Calculated properties

[ωB97X-D3(BJ)] gas-phase reaction Mo(cyclo[CH2CHCHCHCHCHCH])(CO)2 + Si(CH3)(OSiH3)3 → Mo(cyclo[CH2CHCHCHCHCHCH])(Si(OSiH3)3)(CH3)(CO)2, second reactant: a molecular model of a methyl; surface modeled: a low-k organosilicate: atomic charge of Mo in the first reactant from Hirshfeld population analysis = 0.37 e, length of the silicon–carbon bond that reacts in the second reactant = 1.84 Å, MBO(Si–C) for the reacting bond in the second reactant = 1.22, Hirshfeld charge of the reacting Si atom in the second reactant = 0.57 e
[HSE06] 4H-silicon carbide, Re_Si, ground-state structure at each charge state q (remark: not checked against measurements): lowest of the three principal elastic dipole components, charge +1, Fermi level pinned to the VBM (positive = lattice dilation) = 3.8 eV, intermediate principal component of the defect elastic dipole in charge state +1, Fermi energy at the valence-band maximum, positive for a defect that expands the host = 11.1 eV, highest elastic dipole principal value for the defect with charge +1, Fermi level at the top of the valence band (expansion positive) = 11.1 eV
[HSE06] •N≡Ga3 dangling bond with an added F, near the interface of Si3N4 on polar-face GaN, 1.0 Å into the GaN from its (000-1) nitrogen-face interface with Si3N4 (interface 2) (remark: one site in one model; the passivant doesn't stay bonded at the defect; the defect moves or rebonds away from this site; its depth differs with its charge; this method missed its lab check): Fermi contact coupling of 14N at the atom carrying the most spin, charge state -1 = 27.3 MHz
[r2SCAN+rVV10//rev-vdW-DF2] CH3C(CH3)NH adsorbate on Ni2Al3(10-11), Al-terminated (remark: the same calculation in rev-vdW-DF2 missed its lab check on binding energies): harmonic ΔG_ads at 200 °C, 10 Pa = -0.98 eV, harmonic ΔG_ads at 300 °C, 10 Pa = -0.69 eV, harmonic ΔG_ads at 400 °C, 10 Pa = -0.40 eV
[r2SCAN on r2SCAN+rVV10 geometries] (-111)-oriented monoclinic HfO2 after surface hydroxylation (2.3 × 10¹⁴ terminal and 2.3 × 10¹⁴ bridging OH groups/cm²), C atom (bonded to O and Cr, and to O of the surface) of intact adsorbed Cr(CO)6, coverage 0.76 × 10¹⁴ cm⁻² (remark: a bond of the surface opens): ground-state Bader charge of C = 1.27 e
[PBE0-D3(BJ)//ωB97X-D3(BJ)] gaseous SiF3(hmds), name: (bis(trimethylsilyl)amino)trifluorosilane (remark: not checked against measurements; the ion is at best metastable): vertical photodetachment energy of the anion = 2.24 eV
[LAK on r2SCAN geometries] amorphous gallium-zinc oxide (5:1 Ga:Zn), Ga atom (with a share of the trapped electrons; neighbours O at 1.85, 1.90 and 1.92 Å; nearest metal Ga at 2.45 Å; 1.62 Å from the defect) at an O vacancy with one H 2.1 Å away (charge -1; as H on metal; the missing O was bonded to 3 Ga; the metals nearest to the vacant site are Ga at 1.5 Å, Ga at 1.6 Å, Ga at 2.1 Å, Ga at 3.2 Å and Zn at 3.3 Å) (remark: such values missed their lab check; a learned potential made the glass; metals trap two of the electrons): ⁷¹Ga quadrupole coupling C_Q (eQV_zz/h) = -23.7 MHz, η (EFG) = 0.67
[r2SCAN + T-matrix] diamond (carbon), Ir_C, in the q = -1 charge state (remark: not checked against measurements): lowest resonance frequency in phonon scattering from the phase shifts, including broad resonances = 4.7 THz
[HSE06 on r2SCAN+rVV10 geometries] perovskite CaTiO3 with 2 Ca replaced by Na and 2 Ti by Ta in a supercell of 8 formula units, SQS, no configurational averaging, zero stress, space group: P1 (remark: not checked against measurements): theoretical E_gap = 4.06 eV
[HSE06 band edges on the r2SCAN+rVV10 line-up] short-circuited ZrN(001)/Hf0.5Zr0.5O2(001)/ZrN(001) heterostructure with Hf0.5Zr0.5O2 in the polar orthorhombic phase (Pca2_1), 8-cation-layer ordered-alloy film, NaCl-type ZrN coherently strained to it, single domain, atomically abrupt interfaces, cubic fluorite as the polarization reference (remark: this method missed its lab check): n-type Schottky barrier with polarisation pointing away from the interface = 1.56 eV, electron injection barrier at the electrode to which the polarization points = 1.56 eV, hole Schottky barrier height with polarization pointing away from the interface = 4.21 eV, φ_Bp at the interface where P points from the film into the electrode = 4.21 eV
[PBEsol] adsorbate-free Rh(111), band of the C-C stretch of CH3 bonded to C (one mode per cell) at the reacting site before the step Et* + H* → C2H6 (earlier: C2H6 dissociates at a bond to H), cell covering 1.0 square nanometres (remark: not checked against measurements): infrared intensity per cell for polarization perpendicular to the surface = 0.2 km/mol
[HSE06] a Si dangling bond (backed by two O and one Si) with B in place of the Si near the interface of SiO2 on Si(111), 1.4 Å into the amorphous SiO2 from interface 1 (remark: one site in one model): net spin polarization N↑ − N↓ in charge state 0 = 0.00 μB, shortest bond length of the B atom, to O, charge state 0 = 1.364 Å, IAO atomic charge of B for the defect in charge state 0 = 0.40 e
[r2SCAN] bulk diffusion of Sc in Ru (remark: this method missed its lab check): migration barrier of the Sc_Ru–V_Ru complex = 2.33 eV
[HSE06 (partly with r2SCAN force constants) + T-matrix and Boltzmann transport] beta-gallium oxide [C2/m, #12], Gd_Ga, Ga(oct) site, charge state 0, directional average (remark: the same calculation in r2SCAN missed its lab check): lattice heat conductivity for 1 × 10¹⁷ defects per cubic centimetre at 300 K = 16.2 W/m-K, phonon thermal conductivity at 300 K and a defect density of 1 × 10¹⁸ cm⁻³ = 16.1 W/m-K, 300 K lattice thermal conductivity at a defect density of 1E19 cm-3 = 15.4 W/m-K, κ_latt(300 K) at a defect concentration of 1×10²⁰ cm⁻³ = 12.3 W/m-K, κ_L at 300 K with 1 × 10²¹ defects/cm³ = 6.81 W/m-K
[LAK ΔSCF on r2SCAN geometries] amorphous InGaZnO_x (In/Ga/Zn molar ratio 1/4/1), Ga atom (neighbours O at 1.84, 1.86 and 1.89 Å; H at 1.59 Å; nearest metal Ga at 3.06 Å; 1.59 Å from the defect) at an O vacancy holding one H (charge -1; as H on metal; the missing O was bonded to 1 In and 3 Ga; nearest metals Ga at 1.8 Å, Ga at 2.0 Å, In at 2.5 Å, Ga at 2.5 Å and Ga at 3.1 Å) (remark: not checked against measurements; a learned potential made the glass; metals trap two of the electrons, and in HSE06 such forms are almost never as stable as charge +1; without the cell's charged background, about 0.2 eV higher per unit of positive charge): Ga 2p core-level binding energy shift relative to the Ga average in the defect-free film = -0.09 eV
[BEEF-vdW + harmonic transition-state theory on rescaled rev-vdW-DF2 geometries and vibrations] penetration of atomic nitrogen into the silicon-terminated (021) surface of ZrSi2, c < a < b setting, N overlayer of 9.8 nm⁻² (6/cell), least-bound adatom moving from its lowest-energy surface site to its lowest-energy site at depth ≤ 2.58 Å, the rest remaining on the surface (remark: not checked against measurements; the layer reconstructs the surface, and other reconstructions may be lower): log10 of the rate coefficient in 1/s at 200 °C = 7.6, log10 of the rate coefficient in 1/s at 300 °C = 8.6, log10 of the rate coefficient in 1/s at 400 °C = 9.2
[PBEsol ΔSCF on HSE06 geometries] a-HfO2-coated a-InGaZn4O7, In atom (bonded to 5 O at 2.09 to 2.33 Å; 3.8 Å from the defect's centre; 4.1 Å into the amorphous InGaZn4O7 from the interface) at a Zn vacancy with added H (charge +2; spin moment 1 μB; 2.5 Å into the amorphous InGaZn4O7 from the interface) in a stack (remark: atoms' shifts narrowly missed their lab check; one small model of the interface; includes a wider rearrangement of the stack; atoms move off their sites; the passivant doesn't stay bonded at the defect): In 3d ΔBE (initial-state part, ref. mean BE inside a-InGaZn4O7 without the defect) = -0.08 eV, final-state contribution to the In 3d core-level shift relative to the mean line inside defect-free amorphous InGaZn4O7 = -0.01 eV
[HSE06] luzonite-type Ga3AlAs4, Pb_Al, ordered phase of the alloy (remark: this method missed its lab check): most positive stable charge = 1 e, minimum stable charge q_min = 0.00 e
[r2SCAN] hafnium disilicide [Cmcm, #63], C49-type, c < a < b, shear on the (010) plane in the [100] direction, all other stresses relaxed: energy increase ΔE relative to the unsheared crystal at 1.4% shear strain = 1.2 meV/atom, energy increase ΔE relative to the unsheared crystal at 3.5% shear strain = 7.3 meV/atom, energy increase ΔE relative to the unsheared crystal at 7% shear strain = 28.6 meV/atom, energy increase ΔE relative to the unsheared crystal at 10.5% shear strain = 62.1 meV/atom, energy increase ΔE relative to the unsheared crystal at 14% shear strain = 105.7 meV/atom, energy increase ΔE relative to the unsheared crystal at 17.5% shear strain = 156.8 meV/atom
[rev-vdW-DF2] elementary step Co(CH2CHCH2)(CO)3* → Co(CH2CHCH)(CO)3* + H* on CoSi(100) (Co/Si termination, CH2CHCH2 precoverage 2.6 nm⁻²), 1.56 nm² of surface per periodic cell (remark: this method missed its lab check on clean surfaces' barriers; any barrier to entering the layer is left out): apparent activation barrier, referenced to the gas-phase reactant = -0.88 eV
[G0W0@ωB97X-D3(BJ)//ωB97X-D3(BJ)] gaseous SiCl2(SMe2), name: dichloro(dimethyl sulfide)silicon: ionization energy of occupied level 13, counted from the highest, degenerate levels grouped = 16.4 eV, ionization energy of occupied level 14, counted from the highest, degenerate levels grouped = 16.8 eV
[r2SCAN] layered hexagonal (held flat) AlN with Y on 33.3% of the cation sites, clamped to the wurtzite phase's (0001) plane at -3% biaxial strain, one quasi-random Al32Y16N48 cell (remark: not checked against measurements): total energy relative to the wurtzite-structure film = 464.0 meV per formula unit
[PBEsol] hydroxylated (101) face of α-cristobalite SiO2 with 4.9 OH nm⁻² present as single silanols, band of the bend of OH bonded to Si (mixed with the Si-O stretch of OH bonded to Si; motion of the slab's own bonds; the lower in wavenumber of 2 such; one mode per cell) at the reacting site before the step O-SiMe3* + SiCl4 → O-SiCl3* + SiMe3Cl (earlier: SiMe3(NMe2) binds at O-H and loses NMe2 as HNMe2), cell covering 1.6 square nanometres (remark: not checked against measurements; rough, from few k-points): in-plane IR intensity per cell (x + y) = 44 km/mol
[HSE06 + transition-state theory with r2SCAN prefactors] interstitial O in a non-crystalline In-Ga-Zn mixed oxide (In:Ga:Zn = 3:2:1 by moles of metal), averaged over sites (remark: a learned potential made the glass; not checked against measurements; it may sooner change its charge at most sites; a lower hop is often missed): log10 k_hop, O-O bond passing to a different O pair via the lowest barrier, k in s⁻¹, q = 0, 100 °C = -6.2, log10 k_hop, O-O bond passing to a different O pair via the lowest barrier, k in s⁻¹, q = 0, 250 °C = -0.6, log10 k_hop, O-O bond passing to a different O pair via the lowest barrier, k in s⁻¹, q = 0, 400 °C = 2.4
[rev-vdW-DF2] adsorbed HCOOH on Ir(211) bearing 1.6 preadsorbed 1,1,1,5,5,5-hexafluoroacetylacetonate (hfac) groups per nm², 1.82 nm² cell, hfac: hexafluoroacetylacetonate (remark: this method missed its lab check on clean surfaces; the clean surface's cell may differ in width): adsorption energy relative to that on the clean surface (positive = destabilized) = -0.34 eV
[rev-vdW-DF2] Sc substituting for one Mo atom at a depth of 1.7 Å in Si-terminated hexagonal MoSi2(10-11) (remark: this method missed its lab check on pure metals): Sc_Mo defect formation energy with chemical potentials from solid Sc and solid Mo = -0.48 eV, ΔE_seg (this site minus the equivalent site at 4.6 Å depth) = -0.86 eV
[r2SCAN] diffusion of the interstitial F along the Σ5 (310)[001] symmetric tilt grain boundary in CsCl-type RhAl (remark: not checked against measurements): segregation energy of the defect from the RhAl lattice interior (negative = trapped at the boundary) = -3.08 eV
[r2SCAN ΔSCF on r2SCAN+rVV10 geometries] AlN(10-10) with coadsorbed OH and H, one on each first-layer Al and N atom, respectively, Cl atom (bonded to Al; accepting an H bond from O; one of 3 alike) of intact adsorbed AlCl3, coverage 1.08 × 10¹⁴ cm⁻² (remark: its lab check passed, but had no case like this; the surface is metastable, as it has a lower form; a bond of the surface opens): Cl 2p3/2 BE (vs. E_vac of the adsorbate-free surface, one-point calibration to experiment) = 203.59 eV
[r2SCAN] diffusion of the interstitial F along the Σ5 (210)[001] symmetric tilt grain boundary in L12 Al3Sc (remark: not checked against measurements; some host atoms leave their sites in the lowest form): energy barrier to migration along [001] = 0.42 eV, energy barrier to migration along [1-20] = 0.75 eV, minimum migration barrier over directions, relative to the bulk value = -0.18 eV, migration barrier in the easiest direction minus the bulk's, plus the segregation energy = -1.23 eV
[BEEF-vdW on rev-vdW-DF2 geometries] bare GeO2(110) in the rutile structure, ordered monolayer of the amine C10H6F17N (R-NH2 → RNH2*, R = 1H,1H,2H,2H-perfluorodecyl), surface density 3.74 molecules per nm², 2 in each cell (remark: not checked against measurements; sensitive to the slab's thickness): energy change per molecule on reaction of the gas with the uncoated surface (negative if energy is released) = -1.85 eV
[TASK] a Si vacancy near the interface of HfO2/SiO2 on Si(001), 1.7 Å into the Si from interface 1, the upper (001) face of Si against SiO2, at a site bonded to 4 Si (remark: one site in one model; includes a wider rearrangement of the stack; not converged with the cell's size; the same calculation in HSE06 missed its lab check): effective electron correlation energy, U_eff, of the defect in charge state -1 = 0.62 eV
[r2SCAN+rVV10] otherwise H-covered Si(110), gain peak (mostly the Si-H stretch of SiH bonded to three Si; the higher in wavenumber of 2 such) in the infrared difference spectrum (after less before, reacting groups only, field normal to the surface, 20 cm-1 line width) of the step SiCl4(g) → SiCl3* + Cl* (at two bonded surface atoms (bare Si and bare Si)), 1.3 nm² cell (remark: the product may have lower forms): harmonic frequency = 2214 cm-1